DFT results

| Formula | Case | Functional | Remark | Zn 1s binding energy shift in the initial-state approximation, relative to the Zn mean in the pristine film [eV] | Initial-state contribution to the Zn 1s binding energy shift, referenced to the same atom with no defect present [eV] |
|---|---|---|---|---|---|
| amorphous GaZnO_x (Ga/Zn = 2/1) | Zn atom (with a share of the trapped electrons; neighbours O at 1.90, 1.97 and 2.03 Å; nearest metal Ga at 2.46 Å; 1.51 Å from the defect) at an O vacancy (charge 0; the missing O was bonded to 2 Ga and 1 Zn; nearest metals Zn at 1.5 Å, Ga at 1.6 Å, Ga at 1.8 Å, Ga at 3.1 Å and Ga at 3.3 Å) | r²SCAN | not checked against measurements; a learned potential made the glass; with the core hole its sign may differ | 0.70 | 0.78 |
| In-Ga-Zn oxide (amorphous, 5:1:3 metal atomic ratio) | Zn atom (neighbours O at 1.98, 2.02 and 2.04 Å; H at 1.70 Å; nearest metal Zn at 2.92 Å; 1.7 Å from the defect) at an O vacancy holding one H (charge +1; as H on metal; the missing O was bonded to 2 In and 2 Zn; nearest metals In at 1.9 Å, Zn at 2.0 Å, Zn at 2.4 Å, In at 2.6 Å and Ga at 3.5 Å) | r²SCAN | not checked against measurements; a learned potential made the glass; without the cell's charged background, about 0.2 eV higher per unit of positive charge; with the core hole its sign may differ | 1.00 | 0.66 |
| amorphous GaZnO_x (Ga/Zn = 1/5) | Zn atom (bonded to 4 O; 3.96 Å from the defect) at an O vacancy holding one H (charge -1; as H on metal; the missing O was bonded to 2 Ga and 1 Zn; nearest metals Ga at 1.4 Å, Ga at 1.6 Å, Zn at 1.7 Å, Zn at 3.2 Å and Zn at 3.3 Å) | r²SCAN | not checked against measurements; a learned potential made the glass; it may ionize in a larger cell; metals trap two of the electrons, and in HSE06 such forms are almost never as stable as charge +1; without the cell's charged background, about 0.2 eV higher per unit of positive charge; with the core hole its sign may differ | 0.00 | -0.03 |
| In-Ga-Zn oxide (amorphous, 1:3:2 metal atomic ratio) | Zn atom (bonded to 4 O; 2.91 Å from the defect) at an O vacancy with one H 3.6 Å away (charge -1; as H on metal; the missing O was bonded to 1 Ga and 3 Zn; the metals nearest to the vacant site are Zn at 1.2 Å, Ga at 1.6 Å, Zn at 2.4 Å, Ga at 3.0 Å and Ga at 3.5 Å) | r²SCAN | not checked against measurements; a learned potential made the glass; metals trap two of the electrons, and in HSE06 such forms are almost never as stable as charge +1; without the cell's charged background, about 0.2 eV higher per unit of positive charge; with the core hole its sign may differ | 0.47 | 0.49 |